Q: What does PBEsol give for RhZn<sub>5</sub>Ti<sub>2</sub> in I4/mmm, No. 139?
A: The density is 7.688 g/cm³, the mean distance to the nearest neighbour is 2.652 Å, the lattice constant a is 5.303 Å, the lattice constant c is 8.072 Å, the mean distance from Rh to its 12 nearest neighbours is 2.720 Å and the mean distance from Zn to its 12 nearest neighbours is 2.720 Å.

Q: What does PBEsol give for BaSrTi2O6 in Fm-3m?
A: The density is 5.689 g/cm³, the mean distance to the nearest neighbour is 2.129 Å, the lattice constant a is 7.865 Å, the mean distance from Sr to its 12 nearest neighbours is 2.781 Å and the mean distance from Ba to its 12 nearest neighbours is 2.781 Å.